At the r2SCAN+rVV10 shifted to the HSE06 gap level, KPbYCl6 [P-31c] shows a refractive index n (λ → ∞) of 1.77, an optical dielectric constant of 3.12, a real part of the complex refractive index at 589 nm of 1.80, a long-wavelength Δn of 0.052, a 589 nm birefringence of 0.059 and an Abbe no. of 29. At the r2SCAN+rVV10 shifted to the HSE06 gap level, C10H8CdCl2I2N2 [P2_1/c] shows a refractive index n (λ → ∞) of 1.86, an optical dielectric constant of 3.46, a real part of the complex refractive index at 589 nm of 1.91, a long-wavelength Δn of 0.267, a 589 nm birefringence of 0.293 and an Abbe no. of 22. At the r2SCAN shifted to the HSE06 gap level, Li3AgH4 [Pmn2_1] shows a refractive index n (λ → ∞) of 2.02, an optical dielectric constant of 4.10, a real part of the complex refractive index at 589 nm of 2.12, a long-wavelength Δn of 0.054, a 589 nm birefringence of 0.067 and an Abbe no. of 15. According to r2SCAN shifted to the HSE06 gap, LaCuS2 [Pnma] has a refractive index n (λ → ∞) of 2.55, an optical dielectric constant of 6.48, a real part of the complex refractive index at 589 nm of 2.77, a long-wavelength Δn of 0.094, a 589 nm birefringence of 0.151 and a direct absorption edge (α = 1 μm⁻¹) of 2.81 eV. According to r2SCAN shifted to the HSE06 gap+SOC, laurionite-type Pb(OH)I has a refractive index n (λ → ∞) of 2.37, an optical dielectric constant of 5.62, a real part of the complex refractive index at 589 nm of 2.56, a long-wavelength Δn of 0.125, a 589 nm birefringence of 0.175 and an Abbe no. of 8.9. According to r2SCAN shifted to the HSE06 gap, Na2LiCrH6 [Fm-3m] has a refractive index n (λ → ∞) of 1.80, an optical dielectric constant of 3.22, a real part of the complex refractive index at 589 nm of 1.84, an Abbe no. of 27, a direct absorption edge (α = 1 μm⁻¹) of 5.24 eV and a calculated E_onset − E_g of 0.36 eV. According to r2SCAN+U shifted to the HSE06 gap, MnPtTiO6 [P-31c] has a refractive index n (λ → ∞) of 2.89, an optical dielectric constant of 8.33, a real part of the complex refractive index at 589 nm of 3.34, a long-wavelength Δn of 0.030, a 589 nm birefringence of 0.078 and a direct absorption edge (α = 1 μm⁻¹) of 2.32 eV. At the r2SCAN shifted to the HSE06 gap level, MgSnSe2 [R-3m] shows a refractive index n (λ → ∞) of 3.35, an optical dielectric constant of 11.2, a real part of the complex refractive index at 589 nm of 4.16, a long-wavelength Δn of 0.221, a 589 nm birefringence of 0.141 and a direct absorption edge (α = 1 μm⁻¹) of 1.55 eV. According to r2SCAN+U shifted to the HSE06 gap, RbCaUBr6 [P-31c] has a refractive index n (λ → ∞) of 1.70, an optical dielectric constant of 2.90, a real part of the complex refractive index at 589 nm of 1.74, a long-wavelength Δn of 0.019, a 589 nm birefringence of 0.022 and an Abbe no. of 22. According to r2SCAN+U shifted to the HSE06 gap, Co2MnFe3(PO4)6 [R3] has a refractive index n (λ → ∞) of 2.00, an optical dielectric constant of 3.99, a real part of the complex refractive index at 589 nm of 1.97, a long-wavelength Δn of 0.051, a 589 nm birefringence of 0.270 and a direct absorption edge (α = 1 μm⁻¹) of 1.69 eV. At the r2SCAN+rVV10 shifted to the HSE06 gap level, CsPbAsCl6 [P312] shows a refractive index n (λ → ∞) of 1.89, an optical dielectric constant of 3.58, a real part of the complex refractive index at 589 nm of 1.96, a long-wavelength Δn of 0.029, a 589 nm birefringence of 0.035 and an Abbe no. of 17. According to r2SCAN shifted to the HSE06 gap, YCuSnSe3 [P2_1/m] has a refractive index n (λ → ∞) of 3.11, an optical dielectric constant of 9.66, a real part of the complex refractive index at 589 nm of 3.67, a long-wavelength Δn of 0.234, a 589 nm birefringence of 0.594 and a direct absorption edge (α = 1 μm⁻¹) of 2.14 eV. At the r2SCAN shifted to the HSE06 gap level, Ag3In(AsO4)2 [C2/m] shows a refractive index n (λ → ∞) of 1.96, an optical dielectric constant of 3.84, a real part of the complex refractive index at 589 nm of 2.02, a long-wavelength Δn of 0.048, a 589 nm birefringence of 0.062 and a direct absorption edge (α = 1 μm⁻¹) of 2.98 eV. At the r2SCAN+rVV10 shifted to the HSE06 gap level, GdInTe2 [R-3m] shows a refractive index n (λ → ∞) of 3.35, an optical dielectric constant of 11.2, a real part of the complex refractive index at 589 nm of 3.98, a long-wavelength Δn of 0.194, a 589 nm birefringence of 0.216 and a direct absorption edge (α = 1 μm⁻¹) of 1.24 eV. At the r2SCAN+rVV10 shifted to the HSE06 gap level, Sr3CeS7 [Imm2] shows a refractive index n (λ → ∞) of 2.41, an optical dielectric constant of 5.83, a real part of the complex refractive index at 589 nm of 2.96, a long-wavelength Δn of 0.139, a 589 nm birefringence of 0.236 and a direct absorption edge (α = 1 μm⁻¹) of 2.05 eV. At the r2SCAN+U shifted to the HSE06 gap level, RaMnOsO6 [C2] shows a refractive index n (λ → ∞) of 2.47, an optical dielectric constant of 6.10, a real part of the complex refractive index at 589 nm of 1.87, a long-wavelength Δn of 0.454, a 589 nm birefringence of 0.840 and a direct absorption edge (α = 1 μm⁻¹) of 1.59 eV.